First-principles data

BaSrPdGa (R3m), at 2 GPa by LDA => volume 30.3 Å³/atom